crystal & space group & measured & theory & bulk elastic modulus [GPa] \\
\hline
TiO$_2$ & Fd$\bar{3}$m & TiO2 (rutile, P42/mnm): bulk modulus = 213.6 GPa (single crystal, 298 K, isothermal, ultrasonic) & GGA-PBE & 90 \\
TaSi$_7$C$_8$ & R3m & - & SevenNet-0 (machine-learned potential) & 205 \\